Relaxed structures from a DFT study of these cases:
- an O vacancy with added H near the interface of amorphous Al2O3 on monolayer MoS2
- an O vacancy near the interface of amorphous Al2O3 on monolayer MoS2

They can include metastable forms and reference structures, such as a clean host or a free molecule. Learned potentials proposed many of the starting structures, and made any amorphous part.

A periodic cell (Al60H9Mo16O93S32, charge +1), relaxed in r2SCAN+rVV10:
210
Lattice="12.6898 0 0 0 10.9897 0 0 0 19.6064" pbc="T T T"
S 9.97 1.649 1.516
S 3.632 1.653 1.514
S 6.799 1.651 1.511
S 2.033 4.394 1.538
S 5.211 4.395 1.513
S 8.382 4.397 1.506
S 11.565 4.398 1.506
S 0.459 7.147 1.497
S 3.637 7.136 1.509
S 6.796 7.142 1.517
S 9.96 7.152 1.506
S 2.057 9.885 1.528
S 5.219 9.888 1.516
S 8.382 9.889 1.514
S 11.529 9.89 1.528
S 0.43 1.66 1.586
Mo 2.05 0.739 3.076
Mo 5.215 0.733 3.072
Mo 8.381 0.732 3.069
Mo 11.545 0.725 3.089
Mo 0.448 3.501 3.105
Mo 3.63 3.481 3.08
Mo 6.8 3.482 3.072
Mo 9.974 3.493 3.067
Mo 2.044 6.235 3.067
Mo 5.215 6.22 3.076
Mo 8.384 6.225 3.067
Mo 11.558 6.236 3.05
Mo 0.44 8.971 3.064
Mo 3.643 8.961 3.072
Mo 6.804 8.975 3.076
Mo 9.963 8.977 3.082
S 3.635 1.644 4.625
S 0.453 1.65 4.646
S 6.799 1.651 4.632
S 9.967 1.662 4.619
S 2.047 4.418 4.64
S 5.217 4.39 4.637
S 8.388 4.397 4.631
S 11.545 4.434 4.618
S 0.449 7.145 4.622
S 3.63 7.137 4.635
S 6.803 7.14 4.633
S 9.974 7.14 4.621
S 2.037 9.872 4.594
S 5.217 9.892 4.633
S 8.382 9.895 4.64
S 11.555 9.884 4.638
H 2.056 10.699 6.57
H 8.322 7.028 6.782
H 8.798 1.48 6.927
H 3.243 2.336 7.285
O 2.276 2.674 7.33
O 11.404 3.397 7.258
O 2.28 10.965 7.477
O 10.745 8.936 7.634
O 9.312 1.451 7.738
H 11.31 6.194 7.703
O 8.521 6.924 7.724
O 12.322 0.608 7.821
O 4.738 2.08 7.76
O 0.878 8.846 7.882
Al 11.051 1.888 7.972
O 6.713 4.582 8.025
O 3.961 4.861 8.019
O 1.075 5.397 8.031
Al 1.289 1.381 8.192
Al 10.234 7.417 8.212
Al 12.097 9.805 8.232
Al 12.213 4.462 8.329
Al 5.329 3.622 8.39
Al 2.344 4.148 8.352
Al 1.115 7.162 8.438
O 2.887 7.607 8.399
O 4.567 9.927 8.424
Al 2.629 9.459 8.488
Al 7.189 6.088 8.644
O 5.722 7.189 8.586
Al 5.198 0.657 8.673
Al 4.125 6.433 8.786
O 6.854 1.104 9.128
O 0.507 2.92 9.128
Al 8.595 1.426 9.416
Al 5.565 8.773 9.377
O 2.219 1.176 9.685
O 10.671 1.941 9.733
O 11.574 4.702 9.943
O 10.158 7.166 9.92
O 0.239 7.277 9.961
O 12.065 9.928 10.024
O 2.719 3.886 10.054
O 5.303 3.435 10.189
O 2.166 9.713 10.233
O 9.327 10.977 10.172
O 6.903 9.368 10.275
O 7.639 6.203 10.35
O 4.819 0.638 10.45
O 3.817 6.18 10.522
Al 1.696 2.597 10.594
O 8.026 2.569 10.666
Al 11.748 3.031 10.748
Al 11.074 0.237 10.772
Al 11.555 6.301 10.769
Al 3.112 0.233 10.936
Al 6.214 1.937 10.868
O 4.65 8.609 10.876
Al 0.592 8.833 10.914
Al 4.072 4.482 11.123
Al 8.23 10.08 11.165
O 12.456 1.255 11.336
Al 8.982 7.133 11.36
Al 3.474 7.558 11.642
O 0.569 3.344 11.796
Al 6.875 5.626 11.824
Al 5.621 9.954 11.777
O 9.215 8.818 11.878
O 7.028 0.189 12.012
O 2.566 1.725 12.075
Al 8.828 3.113 12.105
O 10.568 3.432 12.095
O 10.252 6.156 12.105
O 1.793 7.91 12.083
O 5.351 4.991 12.325
O 12.597 5.729 12.255
O 12.097 8.445 12.325
O 3.916 10.424 12.393
O 10.599 10.829 12.506
O 5.848 2.298 12.634
O 2.915 4.392 12.61
O 7.718 4.318 12.715
Al 0.703 1.634 12.839
O 7.779 6.802 12.784
Al 1.034 4.478 13.099
Al 10.952 4.894 13.116
Al 0.497 7.182 13.138
Al 10.612 9.136 13.11
O 8.785 1.786 13.227
O 6.209 9.018 13.192
O 4.038 7.141 13.316
O 1.37 0.063 13.645
Al 7.056 1.247 13.646
Al 3.209 2.72 13.607
Al 10.309 1.072 13.708
Al 6.088 3.827 13.719
Al 3.115 10.822 13.847
Al 3.429 5.6 14.02
O 11.998 1.576 14.07
O 1.479 2.882 14.11
Al 8.126 5.725 14.149
O 1.606 5.903 14.13
Al 4.932 8.391 14.192
O 12.206 4.369 14.314
O 9.648 4.784 14.34
O 4.332 3.894 14.499
O 9.463 8.639 14.506
O 3.706 1.291 14.641
O 12.134 7.162 14.662
O 6.859 2.617 14.844
O 6.563 5.258 14.835
Al 7.511 9.138 14.792
O 11.699 9.756 14.829
O 6.952 10.896 14.822
O 3.657 9.498 14.898
Al 0.252 10.971 15.013
O 9.795 0.451 15.228
Al 12.602 2.844 15.388
O 6.045 8.247 15.524
Al 0.06 5.662 15.687
O 3.677 5.896 15.813
O 8.471 6.565 15.763
Al 10.117 7.156 15.807
Al 12.563 8.391 15.968
Al 10.038 9.824 16.048
Al 9.919 4.36 16.072
O 1.166 9.643 16.081
O 0.525 1.287 16.212
O 10.823 2.834 16.248
Al 4.419 4.347 16.281
Al 4.087 1.437 16.395
O 11.018 5.699 16.414
O 0.688 4.129 16.482
Al 2.883 9.531 16.483
O 8.261 9.631 16.458
Al 7.025 2.755 16.611
Al 7.096 5.51 16.631
O 0.986 7.02 16.629
Al 7.075 0.025 16.669
Al 9.865 1.413 16.701
O 3.356 3.007 16.811
O 8.344 4.131 16.809
O 10.934 8.386 16.766
O 5.737 1.316 16.887
O 5.91 4.091 17.076
Al 2.661 6.63 17.112
O 3.017 0.196 17.183
O 8.17 1.443 17.158
Al 5.582 8.088 17.216
O 3.648 8.162 17.317
O 10.592 0.008 17.487
Al 1.981 3.822 17.621
Al 1.369 0.788 17.65
O 6.324 6.656 17.707
O 5.962 9.797 17.713
H 11.364 10.837 18.065
O 2.671 5.283 18.185
H 5.43 10.244 18.381
O 1.524 2.355 18.541
O 0.359 10.774 18.612
H 0.647 10.054 19.174
H 1.004 2.347 19.368

A periodic cell (Al60H9Mo16O93S32, net moment 1 μB), relaxed in r2SCAN+rVV10:
210
Lattice="12.6898 0 0 0 10.9897 0 0 0 19.6064" pbc="T T T"
S 3.632 1.706 1.516
S 6.798 1.706 1.519
S 9.964 1.706 1.526
S 2.03 4.452 1.529
S 5.213 4.451 1.518
S 8.38 4.454 1.516
S 11.556 4.456 1.512
S 0.452 7.204 1.505
S 3.637 7.188 1.514
S 6.797 7.198 1.528
S 9.956 7.208 1.52
S 2.052 9.94 1.539
S 5.222 9.942 1.52
S 8.379 9.944 1.526
S 11.521 9.942 1.542
S 0.422 1.711 1.598
Mo 2.051 0.795 3.078
Mo 5.212 0.786 3.072
Mo 8.377 0.788 3.076
Mo 11.531 0.775 3.097
Mo 3.625 3.536 3.074
Mo 6.798 3.538 3.076
Mo 9.968 3.55 3.073
Mo 0.443 3.563 3.1
Mo 2.037 6.289 3.067
Mo 5.214 6.273 3.08
Mo 8.38 6.278 3.075
Mo 11.554 6.291 3.057
Mo 0.43 9.022 3.072
Mo 3.647 9.014 3.072
Mo 6.8 9.028 3.084
Mo 9.957 9.031 3.092
S 0.45 1.707 4.639
S 3.635 1.702 4.619
S 6.794 1.706 4.633
S 9.961 1.72 4.625
S 5.212 4.443 4.633
S 2.046 4.471 4.631
S 8.384 4.451 4.633
S 11.545 4.488 4.616
S 0.448 7.196 4.625
S 3.627 7.191 4.631
S 6.799 7.194 4.638
S 9.969 7.193 4.628
S 2.038 9.927 4.591
S 5.214 9.947 4.632
S 11.551 9.938 4.644
S 8.376 9.95 4.645
H 2.082 10.721 6.555
H 8.322 7.011 6.78
H 8.792 1.456 6.919
H 3.211 2.338 7.271
O 2.251 2.679 7.336
O 11.38 3.403 7.276
O 2.264 10.969 7.48
O 9.294 1.441 7.739
H 11.31 6.199 7.723
O 8.514 6.917 7.727
O 10.723 8.939 7.662
O 12.303 0.609 7.833
O 4.722 2.086 7.771
O 0.862 8.847 7.892
Al 11.029 1.888 7.968
O 6.71 4.578 8.041
O 3.957 4.865 8.016
O 1.064 5.395 8.042
Al 1.268 1.38 8.192
Al 10.221 7.412 8.219
Al 12.082 9.808 8.234
Al 2.341 4.155 8.341
Al 12.199 4.462 8.338
Al 5.321 3.624 8.39
Al 1.098 7.162 8.435
O 2.872 7.608 8.402
O 4.557 9.932 8.417
Al 2.611 9.46 8.479
Al 7.181 6.088 8.645
O 5.715 7.192 8.578
Al 5.185 0.66 8.669
Al 4.118 6.437 8.776
O 6.84 1.101 9.134
O 0.48 2.914 9.146
Al 8.583 1.422 9.416
Al 5.561 8.779 9.36
O 2.197 1.174 9.686
O 10.649 1.937 9.735
O 10.14 7.156 9.929
O 2.71 3.883 10.044
O 11.562 4.703 9.955
O 0.224 7.274 9.964
O 12.052 9.926 10.032
O 5.298 3.442 10.196
O 2.154 9.71 10.228
O 9.312 10.973 10.18
O 6.896 9.365 10.27
O 4.801 0.644 10.447
O 7.615 6.2 10.359
O 3.814 6.176 10.514
Al 1.686 2.599 10.595
O 8.012 2.563 10.671
Al 11.738 3.024 10.745
Al 11.057 0.234 10.775
Al 11.545 6.3 10.779
Al 3.095 0.232 10.93
Al 6.199 1.935 10.873
O 4.642 8.611 10.852
Al 0.578 8.829 10.913
Al 4.06 4.474 11.118
Al 8.216 10.075 11.169
O 12.43 1.253 11.346
Al 8.965 7.123 11.367
Al 3.463 7.567 11.616
O 0.559 3.339 11.802
Al 6.852 5.615 11.835
Al 5.607 9.944 11.772
O 9.198 8.81 11.885
O 7.009 0.185 12.012
O 2.546 1.714 12.076
Al 8.815 3.11 12.108
O 10.557 3.429 12.098
O 10.243 6.156 12.12
O 1.785 7.91 12.072
O 12.59 5.722 12.266
O 12.091 8.433 12.334
O 5.322 4.989 12.35
O 3.899 10.407 12.377
O 10.586 10.816 12.513
O 5.825 2.296 12.642
O 2.913 4.361 12.595
O 7.701 4.309 12.713
Al 0.694 1.63 12.839
O 7.765 6.793 12.788
Al 1.039 4.47 13.105
Al 10.947 4.886 13.121
Al 0.512 7.171 13.143
Al 10.602 9.121 13.112
O 8.772 1.778 13.225
O 6.198 9.012 13.189
O 4.043 7.148 13.265
O 1.354 0.051 13.639
Al 7.039 1.244 13.647
Al 3.204 2.717 13.626
Al 10.296 1.065 13.709
Al 6.045 3.821 13.759
Al 3.101 10.8 13.833
Al 3.483 5.584 13.979
O 11.984 1.571 14.072
O 1.466 2.871 14.118
Al 8.118 5.709 14.145
O 1.638 5.886 14.116
Al 4.926 8.365 14.189
O 12.203 4.367 14.327
O 9.636 4.764 14.34
O 4.286 3.9 14.547
O 9.46 8.612 14.511
O 3.711 1.263 14.614
O 12.176 7.156 14.674
O 6.841 2.603 14.848
O 6.559 5.251 14.822
Al 7.503 9.135 14.789
O 11.678 9.752 14.842
O 6.949 10.889 14.821
O 3.651 9.479 14.887
Al 0.246 10.951 15.013
O 9.78 0.451 15.23
Al 12.579 2.828 15.392
O 6.043 8.252 15.523
Al 0.036 5.647 15.7
O 3.77 6.014 15.714
O 8.446 6.543 15.77
Al 10.072 7.16 15.839
Al 12.56 8.371 15.984
O 1.17 9.605 16.037
Al 10.044 9.826 16.047
Al 9.882 4.356 16.079
O 0.514 1.267 16.215
O 10.799 2.834 16.252
Al 4.087 1.405 16.365
Al 4.269 4.42 16.444
O 10.99 5.699 16.409
O 0.653 4.115 16.511
Al 2.879 9.525 16.475
O 8.266 9.622 16.452
Al 6.977 2.744 16.617
Al 7.041 5.484 16.616
Al 7.072 0.013 16.674
Al 9.844 1.409 16.708
O 0.992 6.974 16.663
O 3.299 2.918 16.772
O 8.301 4.118 16.807
O 10.929 8.376 16.774
O 5.728 1.293 16.883
Al 2.706 6.644 17.006
O 5.846 4.079 17.052
O 3.008 0.177 17.163
O 8.151 1.439 17.16
Al 5.576 8.083 17.215
O 3.644 8.168 17.317
O 10.589 0.006 17.481
Al 1.963 3.74 17.595
Al 1.367 0.768 17.654
O 6.285 6.634 17.695
O 5.97 9.781 17.721
O 2.942 5.147 17.885
H 11.352 10.824 18.068
H 5.502 10.195 18.457
O 0.367 10.681 18.536
O 1.499 2.325 18.562
H 0.627 10.2 19.324
H 0.997 2.305 19.408

A periodic cell (Al60H9Mo16O93S32, charge +3), relaxed in r2SCAN+rVV10:
210
Lattice="12.6898 0 0 0 10.9897 0 0 0 19.6064" pbc="T T T"
S 1.51 0.969 1.523
S 4.669 0.972 1.472
S 7.842 0.98 1.476
S 11.013 0.991 1.497
S 3.092 3.744 1.466
S 6.261 3.732 1.458
S 9.43 3.734 1.48
S 12.593 3.752 1.508
S 1.501 6.5 1.49
S 4.671 6.484 1.469
S 7.845 6.48 1.468
S 11.017 6.495 1.486
S 3.085 9.226 1.496
S 6.253 9.219 1.477
S 9.433 9.232 1.476
S 12.601 9.219 1.526
Mo 6.255 0.062 3.033
Mo 9.425 0.069 3.042
Mo 1.518 2.83 3.037
Mo 4.679 2.816 3.02
Mo 7.835 2.818 3.031
Mo 11.013 2.821 3.048
Mo 3.093 5.572 3.033
Mo 6.254 5.559 3.024
Mo 9.434 5.572 3.033
Mo 12.606 5.587 3.048
Mo 4.676 8.304 3.045
Mo 7.844 8.315 3.026
Mo 3.1 0.063 3.055
Mo 12.592 0.073 3.062
Mo 1.505 8.316 3.065
Mo 11.003 8.315 3.055
S 1.499 1.001 4.585
S 4.684 0.991 4.594
S 7.831 0.984 4.587
S 10.999 0.996 4.611
S 3.109 3.743 4.577
S 6.249 3.731 4.585
S 9.415 3.744 4.583
S 12.628 3.744 4.581
S 1.51 6.482 4.61
S 4.68 6.472 4.597
S 7.838 6.482 4.575
S 11.011 6.483 4.612
S 3.098 9.223 4.619
S 6.262 9.223 4.596
S 9.411 9.229 4.599
S 12.591 9.232 4.614
H 2.15 0.064 6.556
H 10.533 3.995 6.557
H 8.218 7.1 6.803
H 8.627 1.164 6.907
H 3.039 2.511 7.329
O 11.125 3.669 7.256
O 2.039 2.835 7.359
O 2.131 0.142 7.522
O 9.072 1.597 7.645
O 4.481 2.291 7.732
O 12.067 0.805 7.838
O 8.197 7.185 7.769
O 0.557 9.036 7.888
O 10.222 9.443 7.886
Al 10.767 2.026 7.987
O 6.521 4.707 8.006
O 3.751 5.081 7.989
O 0.783 5.592 8.007
Al 1.04 1.528 8.176
Al 2.155 4.374 8.261
O 2.637 7.788 8.302
Al 11.8 9.998 8.293
Al 5.105 3.812 8.388
Al 0.867 7.381 8.437
O 4.504 10.08 8.415
Al 12.082 4.566 8.487
Al 2.495 9.611 8.455
Al 4.98 0.857 8.626
Al 6.942 6.214 8.648
O 5.509 7.347 8.553
Al 3.908 6.664 8.746
Al 9.074 8.482 8.71
O 6.643 1.245 9.088
O 0.149 3.07 9.063
Al 5.65 8.965 9.276
Al 8.391 1.713 9.403
O 7.453 9.189 9.518
O 10.193 2.472 9.58
O 1.744 1.31 9.754
O 11.254 4.989 9.925
O 12.656 7.458 9.947
O 2.399 4.096 9.981
O 9.787 7.503 9.968
O 11.912 10.114 10.095
O 9.182 0.269 10.226
O 5.029 3.679 10.196
O 2.099 9.796 10.208
O 4.435 0.997 10.34
O 7.331 6.324 10.379
O 3.564 6.453 10.486
Al 1.373 2.828 10.584
O 7.679 2.731 10.696
Al 11.287 3.254 10.796
Al 11.217 6.595 10.779
Al 2.83 0.462 10.9
Al 5.906 2.089 10.859
O 4.809 8.82 10.866
Al 0.373 8.963 10.937
Al 10.823 0.213 10.97
Al 8.008 10.192 10.967
Al 3.746 4.705 11.089
O 11.912 1.522 11.356
Al 8.62 7.315 11.427
O 6.652 0.104 11.632
Al 3.293 7.905 11.558
O 0.203 3.539 11.748
Al 6.526 5.767 11.842
O 8.87 9.013 11.931
Al 5.278 10.098 12.047
O 2.212 1.911 12.062
Al 8.445 3.287 12.146
O 10.163 3.696 12.126
O 9.939 6.406 12.133
O 1.562 8.129 12.069
O 12.281 5.941 12.245
O 11.816 8.603 12.327
O 4.981 5.161 12.369
O 3.575 10.572 12.359
O 2.583 4.539 12.539
O 10.322 10.905 12.642
O 5.63 2.363 12.667
Al 0.317 1.846 12.827
O 7.34 4.479 12.77
O 7.409 6.975 12.797
Al 0.698 4.685 13.073
Al 0.261 7.357 13.149
O 8.438 1.894 13.211
Al 10.589 5.138 13.157
O 3.791 7.379 13.214
Al 10.314 9.219 13.224
O 5.886 9.196 13.399
O 0.992 0.249 13.608
Al 2.835 2.916 13.622
Al 9.963 1.204 13.759
Al 6.768 1.534 13.835
Al 5.714 4.041 13.792
Al 2.741 10.972 13.829
Al 3.187 5.797 13.904
O 11.626 1.785 14.076
O 1.099 3.083 14.081
O 1.361 6.09 14.059
Al 7.744 5.955 14.211
O 11.857 4.6 14.325
Al 4.588 8.471 14.349
O 9.271 5.028 14.377
O 3.946 4.092 14.523
O 3.36 1.446 14.594
O 9.122 8.771 14.594
O 11.897 7.376 14.663
O 6.637 0.129 14.876
O 6.533 2.885 14.93
O 6.179 5.492 14.861
Al 7.156 9.339 14.898
O 3.301 9.659 14.897
O 11.338 9.948 14.892
Al 12.608 0.16 15.025
O 9.427 0.66 15.292
Al 12.212 3.046 15.389
Al 12.347 5.87 15.722
O 3.469 6.269 15.657
O 5.707 8.468 15.678
O 8.044 6.777 15.85
Al 9.663 7.398 15.951
Al 12.226 8.576 15.998
O 0.839 9.819 16.047
Al 9.515 4.584 16.113
Al 9.716 10.053 16.135
O 0.177 1.487 16.208
O 10.438 3.062 16.262
Al 3.741 1.613 16.353
Al 3.92 4.648 16.421
O 10.622 5.937 16.431
O 0.285 4.333 16.5
Al 2.541 9.74 16.5
O 7.928 9.848 16.53
Al 6.628 2.993 16.709
O 2.947 3.126 16.727
Al 6.668 5.729 16.692
O 0.655 7.177 16.67
Al 6.731 0.243 16.755
Al 9.497 1.64 16.758
O 10.604 8.592 16.831
O 5.378 1.523 16.902
O 7.944 4.362 16.875
Al 2.377 6.865 16.962
O 5.476 4.319 17.093
O 2.666 0.397 17.182
O 7.802 1.676 17.222
Al 5.233 8.317 17.36
O 3.299 8.384 17.355
Al 1.621 3.954 17.537
O 10.231 0.241 17.552
Al 1.019 0.993 17.663
O 2.618 5.353 17.815
O 5.942 6.859 17.826
O 5.621 10.041 17.82
H 11.049 0.093 18.077
H 5.065 10.529 18.44
O 12.671 10.926 18.521
O 1.14 2.57 18.554
H 0.167 10.305 19.23
H 0.54 2.701 19.307

A periodic cell (Al60H9Mo16O93S32, charge +3), relaxed in r2SCAN+rVV10:
210
Lattice="12.6898 0 0 0 10.9897 0 0 0 19.6064" pbc="T T T"
S 4.644 1.028 1.509
S 7.816 1.038 1.508
S 10.984 1.053 1.525
S 3.064 3.801 1.507
S 6.231 3.794 1.492
S 9.408 3.794 1.506
S 12.569 3.804 1.537
S 1.477 6.55 1.523
S 4.646 6.541 1.51
S 7.819 6.536 1.512
S 10.992 6.544 1.52
S 3.064 9.28 1.531
S 6.23 9.272 1.521
S 9.403 9.286 1.52
S 12.578 9.272 1.549
S 1.488 1.028 1.553
Mo 3.072 0.12 3.09
Mo 6.23 0.12 3.071
Mo 9.401 0.135 3.074
Mo 12.568 0.133 3.082
Mo 1.486 2.884 3.074
Mo 4.652 2.872 3.056
Mo 7.814 2.881 3.055
Mo 10.983 2.883 3.084
Mo 3.066 5.628 3.073
Mo 6.226 5.615 3.065
Mo 9.41 5.619 3.072
Mo 12.582 5.637 3.082
Mo 1.48 8.37 3.093
Mo 4.651 8.36 3.086
Mo 7.815 8.368 3.074
Mo 10.986 8.366 3.084
S 4.655 1.047 4.628
S 1.469 1.051 4.626
S 7.809 1.055 4.618
S 10.979 1.057 4.638
S 3.077 3.797 4.617
S 6.228 3.784 4.617
S 9.389 3.792 4.627
S 12.592 3.798 4.622
S 1.481 6.538 4.645
S 4.651 6.527 4.638
S 7.817 6.528 4.614
S 10.989 6.535 4.645
S 6.234 9.283 4.639
S 9.399 9.291 4.628
S 12.57 9.296 4.629
S 3.068 9.28 4.652
H 1.774 10.585 6.683
H 8.201 7.028 6.779
H 8.537 1.562 6.887
H 9.838 9.545 6.851
O 11.172 3.553 7.238
H 3.037 2.425 7.309
O 2.051 2.711 7.385
O 0.088 8.705 7.623
O 1.984 10.853 7.591
O 9.082 1.565 7.684
O 4.527 2.274 7.743
O 8.105 7.208 7.733
O 12.065 0.718 7.818
O 10.042 9.488 7.808
Al 10.794 2.032 7.917
O 6.483 4.706 7.923
O 3.692 5.057 7.994
O 0.791 5.506 8.032
Al 1.045 1.421 8.225
O 2.558 7.838 8.23
Al 11.788 9.951 8.238
Al 2.118 4.269 8.305
Al 5.076 3.832 8.367
Al 12.073 4.417 8.391
Al 0.775 7.316 8.368
O 4.63 10.076 8.403
O 5.434 7.328 8.549
Al 2.855 9.598 8.545
Al 5.061 0.872 8.638
Al 6.871 6.193 8.61
Al 3.804 6.662 8.717
Al 8.947 8.418 8.758
O 6.699 1.198 9.088
O 0.27 2.997 9.126
Al 5.696 8.908 9.321
Al 8.411 1.598 9.403
O 7.46 9.135 9.557
O 10.394 2.12 9.694
O 1.835 1.18 9.774
O 11.272 4.838 9.882
O 12.611 7.375 9.939
O 9.816 7.489 9.915
O 2.477 3.999 10.007
O 11.844 10.067 10.027
O 9.16 0.113 10.127
O 5.097 3.759 10.19
O 4.516 1.034 10.343
O 7.319 6.33 10.324
O 2.477 9.671 10.271
O 3.449 6.525 10.458
Al 1.437 2.727 10.609
O 7.758 2.696 10.665
Al 11.194 6.431 10.704
Al 10.827 0.391 10.819
Al 11.422 3.179 10.793
Al 2.96 0.436 10.949
Al 5.93 2.172 10.851
O 4.917 8.807 10.897
Al 0.089 8.838 10.979
Al 8.039 10.149 11.031
Al 3.734 4.772 11.079
O 12.147 1.426 11.368
Al 8.645 7.267 11.406
Al 3.165 8.103 11.462
O 6.719 0.061 11.732
O 0.277 3.517 11.764
Al 6.527 5.774 11.801
O 8.903 8.95 11.938
O 9.885 6.194 11.979
O 2.305 1.891 12.089
Al 8.485 3.283 12.13
O 10.243 3.559 12.131
O 1.409 8.205 12.055
Al 5.368 10.022 12.123
O 12.242 5.902 12.244
O 11.662 8.531 12.344
O 4.969 5.236 12.361
O 3.68 10.565 12.415
O 10.286 0 12.52
O 2.593 4.571 12.534
O 5.643 2.397 12.645
O 7.34 4.469 12.709
O 7.442 6.956 12.752
Al 0.407 1.814 12.867
Al 0.727 4.673 13.075
Al 10.62 5.067 13.118
O 3.696 7.488 13.134
O 8.436 1.926 13.232
Al 0.195 7.335 13.158
Al 10.273 9.318 13.208
O 5.927 9.101 13.465
Al 2.887 2.934 13.632
O 1.072 0.255 13.669
Al 9.991 1.245 13.72
Al 6.767 1.539 13.825
Al 5.731 4.067 13.775
Al 3.189 5.868 13.82
Al 2.816 10.987 13.869
O 1.348 6.115 14.032
O 11.675 1.764 14.074
O 1.153 3.084 14.097
Al 7.772 5.965 14.177
O 11.878 4.577 14.322
O 9.293 5.019 14.336
Al 4.561 8.413 14.386
O 3.966 4.144 14.503
O 3.432 1.472 14.609
O 9.117 8.835 14.592
O 11.848 7.352 14.673
O 6.208 5.52 14.827
O 11.374 9.951 14.815
O 6.611 0.14 14.878
O 6.52 2.899 14.915
Al 7.132 9.339 14.934
O 3.317 9.665 14.94
Al 12.631 0.17 15.039
O 9.457 0.657 15.248
Al 12.233 3.043 15.392
O 3.514 6.37 15.574
Al 12.345 5.862 15.727
O 5.686 8.481 15.725
O 8.079 6.804 15.797
Al 9.712 7.403 15.896
Al 12.235 8.586 15.975
Al 9.526 4.585 16.087
O 0.832 9.834 16.087
Al 9.698 10.057 16.116
O 0.187 1.502 16.226
O 10.449 3.064 16.23
Al 3.765 1.64 16.374
Al 3.939 4.699 16.361
O 10.626 5.93 16.429
O 0.297 4.34 16.502
Al 2.543 9.771 16.532
O 7.92 9.877 16.542
O 0.666 7.187 16.63
Al 9.511 1.641 16.718
Al 6.637 3.024 16.692
O 2.976 3.16 16.701
Al 6.691 5.765 16.671
Al 6.73 0.272 16.762
O 7.954 4.389 16.845
O 10.616 8.612 16.797
O 5.397 1.559 16.933
Al 2.397 6.911 16.9
O 5.488 4.365 17.052
O 2.671 0.433 17.197
O 7.821 1.703 17.184
Al 5.24 8.339 17.405
O 3.298 8.407 17.383
O 10.243 0.247 17.517
Al 1.658 3.983 17.515
Al 1.028 1.034 17.689
O 2.66 5.394 17.721
O 5.984 6.883 17.831
O 5.625 10.07 17.849
H 11.053 0.107 18.058
H 5.092 10.557 18.489
O 12.666 -0.001 18.554
O 1.179 2.621 18.562
H 0.593 2.766 19.324
H 0.154 10.365 19.262
